Calculations on a Si_Hf-F_O pair in monoclinic hafnium oxide (ground-state structure at each charge state q) with DFT (r2SCAN) (remark: the supercell may bias an open shell's anisotropy; not checked against measurements) yield a dE_f/dε for biaxial strain in the (001) plane, tension positive, q = 0 of 30 meV/% and a slope of defect formation energy vs. axial tensile strain, uniaxial stress in the [100] direction, q = 0 of -16 meV/%. With ωB97M-V//ωB97X-D3(BJ), we obtain for the gas-phase dissociation AlHMeCl⁺ → AlMeCl + H⁺ (remark: not checked against measurements) a reaction energy for dissociation at 0 K of 7.23 eV. Calculations on the reaction H* + H* → H2(g) (recombinative desorption) at the two atoms of one dimer (Si-H and Si-H) on otherwise clean Si(001)-2×1 with in-plane strain ε∥ = +3.0% (2.51 nm² supercell) with RPBE//r²SCAN+rVV10 (remark: not checked against measurements) yield a ΔE to the non-interacting products (reaction energy) of 1.77 eV, a ΔE(ads. products), pre-desorption reaction energy of 1.78 eV and a desorption energy of the volatile product of -0.01 eV. Calculations on the self-trapped-hole peroxide state (q = +2) in a-In-Ga-Zn-O with In:Ga:Zn = 1:1:4 (localized within a few Å of a VBM O site, initial d(O–Zn) = 1.90, 2.00, 2.04, 2.05 Å) with DD-PBE0 (remark: a learned potential made the glass; not checked against measurements, and a related check on crystals missed; one site in one model; includes a lasting rearrangement of the glass) yield an Ec − ε(+2/0) of 2.01 eV and an ε(+2/0) − Ev of 1.28 eV. Calculations on a single Ru adatom on Ru(0001) with Cu in a quarter of its top layer with r²SCAN+rVV10 (remark: the slab's magnetism may be an artefact; the added element's arrangement is assumed) yield a shortest distance to an Ru atom at the transition state of the lowest-barrier hop of 2.31 Å, a saddle-point height over the outermost atom of the clean surface, lowest-energy hopping path of 1.70 Å, an atoms-in-molecules (AIM) charge at the saddle point of the minimum-barrier hop of 0.03 e and a size of the adatom's Hirshfeld spin moment at the activated state of the easiest hop of 2.17 μ_B. Calculations on a rearranged form of fluorinated monoclinic ZrO2(-111), with F, after replacing 0.8 O per nm² by 2 F each (1.33 nm² cell) with r²SCAN+rVV10 (remark: a rebuilt layer, which a real surface needn't reach) yield a number of broken back bonds per cell of 1. With transition-state theory on CCSD(T)//PBE0-D3(BJ) with Lindemann falloff, we obtain for the gas-phase reaction Rh(MeCp)(chd) → Rh(cyclo[CH2CHCHCHCHCH]) + MeCpH (MeCpH: 1-methylcyclopentadiene, chd: 1,3-cyclohexadiene) (remark: the same calculation in ωB97M-V missed its lab check on main-group rates; the saddle lies below the separated products; a ground state's spin is unsure) a lg(k/s⁻¹) at 300 °C in 100 Pa of N2 of -14.3. Calculations on C/NiAl(111) (CsCl type, Al termination, 1 adatom/cell) (lateral cell area of 128 Å²) with LAK + Boltzmann transport (remark: the same calculation in r2SCAN missed its lab check on pure metals) yield a degree of diffuse electron scattering, 1 - p (0 when purely specular) of 0.844, a resistivity increase due to surface scattering times film thickness, per surface, for thick films of 13.39 μΩ cm nm, a σ_diff per defect of 8.4 Å² and a Δ(ρd) at 1 defect/nm², relative to the clean surface of 1.33 μΩ cm nm. With CCSD(T)//ωB97X-D3(BJ), we obtain for the gas-phase dissociative electron attachment e⁻ + HfCpBr → HfBr⁻ + Cp (remark: not checked against measurements; a ground state's spin is unsure) a thermodynamic energy threshold E_thr at 0 K of 4.05 eV. With DLPNO-CCSD(T)/CBS//B3LYP-D4 plus ωB97M-V/SMD solvation, we obtain for Ge–H bond scission by OH⁻(aq) in the SiGe model cluster GeH(SiH3)F–H (3 added explicit waters, c(etchant) = 1 mol/L, along the associative path) (remark: this method missed its lab check) a ΔG of the reactant complex vs. separated reactants (25 °C) of 32.1 kJ/mol, a G(first intermediate, adduct) − G(separated reactants) at 25 °C of -1.8 kJ/mol, a Gibbs free energy of the second intermediate (bond cleaved, new group on the central atom) relative to the separated reactants at 25 °C of 96.9 kJ/mol and a free energy of the product complex with respect to the isolated reactants at 25 °C of -14.4 kJ/mol. With r²SCAN+rVV10, we obtain for the etch step (*O)3HfF + H2O(g) → (*O)2HfF(OH)···*OH (H2O adding across the Hf-O back bond; Hf in place of the reacting Si atom) on OH-terminated SiO2(101) (α-cristobalite, single silanols, 4.9 OH nm⁻²) (cell area 1.63 nm²) a HOMO level of the slab before the etch step (E_vac = 0) of -8.24 eV, a vacuum-referenced lowest unoccupied eigenvalue of the slab prior to the step of -1.61 eV and a transition-state shift in the cell's outward dipole moment, referenced to the surface before the step of 0.19 e Å. With LAK + Boltzmann transport with a constant relaxation time, we obtain for LaZnGa (space group P6_3/mmc) (structure optimized with r2SCAN) (remark: the same calculation in r2SCAN missed its lab check on Hall coefficients for a constant mean free path; the mean Hall coefficient's sign depends on the scattering that is assumed) an ordinary RH (B ∥ a, B → 0, 295 K) of 2.14 ×10⁻¹⁰ m³/C, a low-field ordinary Hall coefficient RH at 295 K for B ∥ c of 10.2 ×10⁻¹⁰ m³/C and an ordinary RH at 295 K (low-field limit, directional average, negative if electron-like) of 4.83 ×10⁻¹⁰ m³/C. Calculations on Al/F co-substituted rutile TiO2 (1 Ti-site Al and 1 O-site F per 8 f.u.) (MoO2-clamped (110) epitaxial film, most stable arrangement identified, space group P1, ideal rutile axis convention with a ≤ b) with DFT-LDA (remark: the same calculation in r2SCAN+rVV10 missed its lab check; the cell is polar, so this may be a frozen ferroelectric's response; r2SCAN+rVV10 missed a lab check of how strain shifts anatase's soft mode; undoped rutile TiO2 comes out much too soft) yield an ω_soft (E ∥ a) of 122 cm-1, a polar soft-mode frequency ωSM along b of 115 cm-1, a soft phonon frequency for polarization along c of 134 cm-1, an a-axis soft-mode contribution normalized to the a-axis ionic dielectric constant of 0.15, a Δε_soft/ε_ion along b of 0.21 and a soft-mode share of the c-axis lattice permittivity of 0.44. With r²SCAN+rVV10 in VASP, we obtain for Me2AlCl on bare TiC(100) (adsorbed as the whole molecule, 0.82 per square nanometre) (remark: this method missed its lab check) an adsorption energy relative to ½ [AlMe2Cl]2 of -1.39 eV. Calculations on wurtzite GaN with 33.3% Gd on the cation sublattice ((0001) film, biaxial strain ε = +1%, one Ga32Gd16N48 quasirandom cell, no domain walls) with DFT (PBEsol) (remark: not checked against measurements) yield a piezoelectric tensor component e33 of 1.84 C/m2, a piezoelectric tensor component e31 of -0.60 C/m2, a piezoelectric tensor component e15 of -0.28 C/m2 and a piezoelectric stress constant e31,f of a clamped thin film of -1.58 C/m2. Calculations on an O atom (bonded to 4 Zn; 3.82 Å from the defect) at interstitial H (charge +1; as a hydroxyl; nearest metals Zn at 2.2 Å, Zn at 2.3 Å, In at 2.4 Å, Zn at 2.8 Å and In at 2.9 Å) in amorphous In-Zn oxide (In:Zn = 1:1) with LAK on r²SCAN geometries (remark: such values missed their lab check; a learned potential made the glass) yield a NQCC C_Q for ¹⁷O of 2.62 MHz.